{"formula": "rhombohedral TiNbC2 (10-10) surface", "sg": "R-3m", "case": "4.5 Å film", "xc": "LDA", "remark": "doubtful: it includes the strain energy of another functional's geometry", "surface energy [J/m2]": 4.53}
{"formula": "rutile tin dioxide", "measured": "band gap 3.7 eV (n-type)", "xc": "HSE06@PBE", "theoretical band gap [eV]": 2.73}
{"formula": "body-centered cubic Rb", "case": "substitutional K impurity, 1 out of 32", "xc": "r2SCAN", "density of states within about 0.4 eV of the Fermi level [states/eV per atom]": 0.844}
{"formula": "SnGe", "sg": "P3m1", "case": "neutral Sn vacancy (next to 4 Ge), 32-atom cell, Sn-rich", "xc": "SevenNet-0 (machine-learned potential)", "formation energy [eV]": 0.91}